1. FeGe on In2AsP(001): r2SCAN with HSE06 band edges (remark: this method failed a lab check: a barrier's change between two contacts on one III–V crystal; this method failed a lab check: a barrier's change between two nitrides or other such compounds on Si or Ge) n-type Schottky barrier height 0.13 eV, p-type Schottky barrier height 0.62 eV
2. Mg2Si (110) deposited on CaCN2 (01-12): r2SCAN+rVV10 with HSE06 band edges valence band discontinuity ΔEv (positive if higher in the film) 2.53 eV, conduction band discontinuity ΔEc (positive if higher in the film) -1.79 eV
3. SrHfO3/SrSnO3 on SrSnO3(001): a dielectric-dependent hybrid + spin-orbit coupling (remark: this method failed a lab check: barrier for electrons) conduction band discontinuity ΔEc (positive if higher in the second layer) -2.258 eV
4. Cr (100)/Cu2HgSiTe4 (001) interface: r2SCAN+rVV10 (remark: this method failed a lab check: work of separation) work of separation 2.23 J m⁻²
5. Ti2Y2O7/GaN insulator-semiconductor interface: dielectric-dependent PBE0 (remark: a learned potential made the glass) theoretical Eg (insulator) 5.222 eV
6. Mo5Si3 on 3C-SiC (110): r2SCAN with HSE06 band edges (remark: this method failed its lab check) n-type Schottky barrier height 0.66 eV, p-type Schottky barrier height 1.56 eV
7. BAs (110) with a MgB2 (10-10) overlayer: r2SCAN+rVV10 with HSE06 band edges (remark: this method failed a lab check: a barrier's change between two metals on one substrate) n-type Schottky barrier height 1.35 eV, p-type Schottky barrier height 0.40 eV
8. cubic LaAlO3 (110)/ZnSnF6 (01-12) interface: r2SCAN+rVV10 work of separation 1.41 J m⁻², d_min (film–substrate) 1.89 Å, interface dipole potential step ΔV -1.52 eV
9. CaF2 (111)–Ta (110) interface: r2SCAN+rVV10 equilibrium interfacial distance d0 2.31 Å
10. Ge2Sb2Te5 (0001) with an YMg (110) overlayer: r2SCAN+rVV10 with HSE06 band edges (remark: this method failed a lab check: a barrier's change between two metals on one substrate) n-type Schottky barrier height -0.05 eV, p-type Schottky barrier height 0.39 eV
11. MgO (100)/ZnSe2 (100) interface: r2SCAN+rVV10 work of separation 0.33 J m⁻², d_min (film–substrate) 2.95 Å, interface dipole potential step ΔV -0.12 eV
12. TiSb2 on Si (100): DFT-r2SCAN specific interfacial energy 1.08 J m⁻²